Calculated properties

KAg2AsCl6 (R-3)
functional: WC
theoretical min. direct gap: 2.749 eV